rhombohedral SrMgS2O8 (R-3) by MACE-MPA-0 (machine-learned potential) → lowest optical-branch frequency at the BZ center (negative for an imaginary mode) 53.58 1/cm
Sr2Se3 (I41md), at 4 GPa by HSE06 → lowest optical-branch frequency at the BZ center (negative for an imaginary mode) 28.34 1/cm
VHf2NbC4 (Cmmm) by PET-MAD-S 1.6 (machine-learned potential) → lowest optical-branch frequency at the BZ center (negative for an imaginary mode) 66.66 1/cm
orthorhombic Ga3Al2P3As2 (Imm2) by PBEsol → lowest optical-branch frequency at the BZ center (negative for an imaginary mode) 63.99 1/cm
orthorhombic ordered In0.25Ga0.75N (Pmm2) by GFN1-xTB (tight binding) → lowest optical-branch frequency at the BZ center (negative for an imaginary mode) 81.94 1/cm
tetragonal Ag2GaBO4 (I-4), (001) in-plane biaxial strain of +1.5%, no out-of-plane cell relaxation by HSE06 → lowest optical-branch frequency at the BZ center (negative for an imaginary mode) 72.03 1/cm
orthorhombic ordered Cs0.75Rb0.25Br (Cmmm), [001] axis strained by +3%, remaining dimensions unchanged by r²SCAN → lowest optical-branch frequency at the BZ center (negative for an imaginary mode) 24.39 1/cm, relative permittivity εr (electronic contribution, averaged over directions) 2.400, directionally averaged long-wavelength refractive index 1.549
tetragonal Ba2RuRhSi2 (P-4m2) by HSE06 (remark: doubtful: it relaxed to a cell whose proportions differ from the given one's by over 8%) → lowest optical-branch frequency at the BZ center (negative for an imaginary mode) 62.56 1/cm
orthorhombic AgCNS (Pnnm), (001)-plane biaxial strain: +1.5% by MACE-MPA-0 (machine-learned potential) → lowest optical-branch frequency at the BZ center (negative for an imaginary mode) 16.83 1/cm
triclinic Lu5TlWO12 (P1) by PET-OMAD-S (machine-learned potential) → lowest optical-branch frequency at the BZ center (negative for an imaginary mode) 60.65 1/cm
trigonal Nb2Fe (P-3m1) by HSE06 (remark: doubtful: a missing or small moment may come from starting with too little spin, or none) → lowest optical-branch frequency at the BZ center (negative for an imaginary mode) 185.5 1/cm
monoclinic Ba6S5 (C2/m) by PET-MAD-S 1.6+D3(BJ) (machine-learned potential) → lowest optical-branch frequency at the BZ center (negative for an imaginary mode) 65.81 1/cm